Calculated properties

InAl3As4 (P-4m2), neutral Al vacancy (site 1 of 3), 32-atom cell by r²SCAN+D3(BJ)-ATM -> calculated widest gap near the Fermi level 0.283 eV, calculated gap between filled and empty levels 0.000 eV
Ta2WMo6, film, in (100) orientation,, about 12 Å thick (on the ordered crystal's own axes), with Ti for the outermost Mo by DFT-PBEsol -> density of states within about 0.2 eV of the Fermi level 0.748 states/eV per atom
Cu2HgBr3I (Cm), neutral Br vacancy defect (site 2 of 2), 35-atom cell, from the pure elements by DFT-PBEsol -> defect formation energy 1.79 eV
BaIn3Bi (I4mm) by DFT-r2SCAN -> volume 33.1 Å³ per atom
ScCo4Al8 (Immm) by SOGGA -> density of states within about 0.4 eV of the Fermi level 0.713 states/eV per atom
Y2Pt4Ga3Si (P-4m2), substitutional Pb impurity at the Si site, 1 in 4 by optB86b-vdW -> density of states within about 0.4 eV of the Fermi level 0.480 states/eV per atom
Mg2WRh3 (P4/mmm) by vdW-DF3-opt1 -> density of states within about 0.4 eV of the Fermi level 0.619 states/eV per atom
SrCaIr2Si2 (P4mm), neutral Ir antisite on the Si site (site 2 of 2), 24-atom cell, from the pure elements by r²SCAN-L (remark: doubtful: it includes the strain energy of another functional's geometry) -> defect formation energy 2.14 eV
MgCd2Zn3S6(10-10) (P31m), 11.7 Å film by DFT-HSE06 -> ionization potential 6.85 eV
ZrCrNi4 (F-43m), neutral Ni antisite on the Zr site, 24-atom cell by PBEsol+DMFT (remark: not the ground state) -> largest lasting moment of a d shell in the paramagnet 4.093 μB, largest instantaneous moment of a d shell 4.219 μB
Pd6Ge2Sb (P-62m) by r²SCAN+SOC -> density of states within about 0.2 eV of the Fermi level 0.148 states/eV per atom
TaTi5In2 (I4/mmm) by DFT-r2SCAN -> energy of formation -0.16 eV per atom
BaPtGaPbGe (Aem2) by DFT (LDA) -> calculated band gap 0.00 eV
Sc5S2 (C2/c) by HISS -> calculated band gap 0.00 eV
LaIrAl3, (100) film, about 9 Å thick, with Ga for the outermost Al by DFT-PBEsol -> mean distance to the nearest neighbour 2.580 Å, height between the outermost atoms 6.724 Å, distance from a replaced site to the nearest atom of the rest of the film 2.462 Å
Sc6AlN7 (C2/m) by DFT-PBEsol -> bulk modulus 216 GPa
KCdN3O6 (R3), neutral O interstitial, 33-atom cell by DFT-HSE06 -> calculated widest gap near the Fermi level 3.985 eV, calculated gap between filled and empty levels 3.985 eV
Pb2SnS3(010) (Pmmn), 12.4 Å film by DFT-PBEsol -> ionization potential 3.99 eV
MgZn2S2Te (Imm2) by DFT-PBEsol -> bulk modulus 60 GPa
Cu2Au6In (Immm) by DFT (LDA) (remark: doubtful: it includes the strain energy of another functional's geometry) -> energy of mixing from Cu8In and Au8In in the I4/mmm structure -9.440 meV/atom
MgCdS2(010) (Pmc2_1), 14.1 Å film by DFT-r2SCAN -> calculated band gap 2.75 eV
Pb3Sn2S5(100) (C2/m), 10.6 Å film by DFT-HSE06 -> electron affinity 4.54 eV
HfZrTiSiO8 (I-4) by WC -> hole mass (harmonic mean over directions) 2.304 m_e
RbLi2F3(100) (Immm), 7.7 Å film by DFT-PBEsol -> ionization potential 6.88 eV
Tl3GaS4 (I422) by MACE-MPA-0 (machine-learned potential) -> highest zone-centre vibration of the computed cell 293.0 cm⁻¹
Co2PtNiAl4 (R-3m), neutral Co vacancy defect, 32-atom cell, from the pure elements by DFT-r2SCAN (remark: doubtful) -> defect formation energy 0.50 eV
In2Al3PSb4 (Imm2), neutral Al vacancy defect (site 2 of 3), 50-atom cell by DFT-HSE06 (remark: doubtful) -> net spin moment of the cell 1 μB
AgCu3Al3(11-20) (R3m), 6.9 Å film by mBEEF (remark: doubtful: it includes the strain energy of another functional's geometry) -> surface energy 1.03 J/m²
Cd3SSe2 (P31m), substitutional As impurity at the Se site (site 2 of 2), 1 in 12 by MS-B86bl (remark: doubtful: it includes the strain energy of another functional's geometry) -> substitution energy 2.15 eV
MgWRh2 (P4/mmm) by DFT (LDA) -> energy of formation -0.35 eV per atom
Hf8W4Al11Sn (C2/m) by WC -> density of states within about 0.4 eV of the Fermi level 0.626 states/eV per atom
Au5Cu4Ga2 (C2/m) by DFT-HSE06 -> density of states within about 0.4 eV of the Fermi level 0.225 states/eV per atom